Computed values

[DFT (PBEsol)] LuAl3N4 in P3m1, Al-site Cd (Cd_{Al}) (site 3 of 3), with 8.33% cadmium (remark: doubtful): net spin moment of the cell = 0.996 μB, largest spin moment on one atom = 0.148 μB
[r2SCAN meta-GGA] Na3BiO4 in P2/c, neutral Na vacancy defect (v_{Na}) (site 3 of 3), 32-atom supercell: mean outward shift of the defect site's first shell of neighbours = 0.088 Å, largest shift of a host atom = 0.219 Å
[DFT-LDA] fluorite-type CoSi2 in Fm-3m, Si-site Ge (Ge_{Si}), 1 in every 16 substituted (remark: doubtful: it includes the strain energy of another functional's geometry): substitution energy = 0.74 eV
[DFT (PBEsol)] Ga6Se3TeS2, sheet: highest zone-centre vibration of the computed cell = 334.0 cm⁻¹
[r2SCAN meta-GGA] Ti2ZrCN2 in P3m1, (11-20) face, thickness t = 7.7 Å: theoretical band gap = 0.00 eV
[PW91] Ga4AlPAs4 in P1, neutral As vacancy defect (v_{As}) (site 1 of 4), 30-atom simulation cell, with respect to the elemental phases (remark: doubtful: it includes the strain energy of another functional's geometry): formation energy = 3.61 eV
[HSE06@PBE] Zn3SeTe2 in Imm2, (100) face, thickness t = 6.3 Å: theoretical band gap = 2.48 eV
[DFT (PBEsol)] Cd2Hg2SeTe3 in P3m1 (remark: doubtful): elastic constant C44 = 11.12 GPa, Poisson's ratio (Hill average) = 0.370, longitudinal speed of sound in a polycrystal = 2.931 km/s, transverse speed of sound in a polycrystal = 1.332 km/s, elastic Debye temperature = 139.2 K
[DFT (PBEsol)] Fe3CoPdNi in Amm2: net magnetic moment = 1.70 μB per atom
[DFT (PBE)] cubic BAs, (110) face, thickness t = 5.1 Å: mean distance to the nearest neighbour = 2.054 Å, distance between the film's outermost nuclei = 3.804 Å, shortest distance between two atoms = 2.041 Å
[DFT (PBEsol)] zinc-blende SiGe in F-43m, neutral Si vacancy defect (v_{Si}), 54-atom supercell (remark: doubtful): net spin moment of the cell = 0.237 μB, largest spin moment on one atom = 0.010 μB
[DFT-LDA] Fe2CoNi in P4/mmm, (110) face, thickness t = 4.0 Å (remark: doubtful: the cells may differ in a second way, such as a distortion that only some of them made, so their differences needn't come from the stated change): density of states within about 0.2 eV of the Fermi level = 0.957 states/eV per atom, spin polarisation near the Fermi level = -59.72 %, largest spin moment on one atom = 2.738 μB
[DFT (PBE)] Al2CTe in R3m, (11-20) face, thickness t = 7.3 Å: electron affinity = 3.84 eV
[DFT (PBEsol)] W, (110) face, thickness t = 17.9 Å: theoretical band gap = 0.00 eV [observed: bulk W (Im-3m): band gap 0 eV (a metal, no gap)]
[vdW-DF-C09] ScYN2 in P4/mmm, (110) face, thickness t = 9.4 Å (remark: doubtful: it includes the strain energy of another functional's geometry): surface energy = 1.32 J/m²
[DFT (PBE)] ZrNbO4 in P-4m2, neutral Zr antisite on the Nb site (Zr_{Nb}), 24-atom supercell: density of states within about 0.4 eV of the Fermi level = 0.424 states/eV per atom
[DFT (PBE)] Na2CaOF2 in P4/mmm, Na-site Ag (Ag_{Na}), 1 in every 8 substituted: lattice constant a = 4.650 Å, lattice constant c = 4.706 Å, mean distance from the doped site to its 4 nearest neighbours = 2.385 Å, change in volume per atom = -0.132 %
[r2SCAN+rVV10] In4P2AsSb in P1, Sb-site Te (Te_{Sb}), 1 in every 4 substituted (remark: doubtful: it includes the strain energy of another functional's geometry): substitution energy = 0.08 eV
[DFT (PBE)] HfZrCrN3 in I4mm, (110) face, thickness t = 6.7 Å: surface energy = 1.22 J/m²
[HSEsol] CdPbSeTe in P3m1, (11-20) face, thickness t = 9.2 Å: theoretical band gap = 1.90 eV
[r2SCAN meta-GGA] D022 NbAl3, Al-site Pb (Pb_{Al}) (site 2 of 2), 1 in every 27 substituted (remark: doubtful: the average over energy may be far from the value at the Fermi level itself, and can even change the other way): density of states within about 0.4 eV of the Fermi level = 0.134 states/eV per atom
[r2SCAN meta-GGA] Ga4AlAs5 in Imm2, (100) surface, 8.1 Å film: surface energy = 0.75 J/m²
[HSE06@PBE] In2GaP3 in P3m1, (11-20) face, thickness t = 4.1 Å: ionization potential = 5.87 eV
[r2SCAN+rVV10] willemite-II Si3N4 in I-43d, neutral N interstitial, 28-atom cell: net spin moment of the cell = 1 μB, largest spin moment on one atom = 0.373 μB
[DFT-LDA] Mg3ZnO4 in R-3m: theoretical widest gap near the Fermi level = 3.373 eV, theoretical gap between filled and empty levels = 3.373 eV
[DFT-LDA] SnGeSe2 in Pmc21: hole mass (harmonic mean over directions) = 0.354 m_e
[DFT (PBE)] β-SiC, C-site P (P_{C}), with 6.25% phosphorus: lattice constant a = 4.430 Å, mean distance from the doped site to its 4 nearest neighbours = 2.178 Å, change in volume per atom = 3.477 %
[HSEsol] ScTlSe2 in R-3m: theoretical band gap = 1.06 eV
[DFT-LDA] SnGeN2 in Ima2, (010) face, thickness t = 3.9 Å: theoretical smallest direct gap = 1.115 eV
[revPBE] TaWSe2Te2 in P3m1 (remark: doubtful: the average over energy may be far from the value at the Fermi level itself, and can even change the other way): density of states within about 0.4 eV of the Fermi level = 0.419 states/eV per atom
[DFT (PBE)] Zr5C2N3 in R-3m: density of states within about 0.4 eV of the Fermi level = 0.273 states/eV per atom
[DFT (PBEsol)] MgGaAlO4 in Imma, neutral O vacancy defect (v_{O}) (next to 2 Al, 1 Ga and 1 Mg), 28-atom supercell: mean outward shift of the defect site's first shell of neighbours = -0.054 Å, largest shift of a host atom = 0.393 Å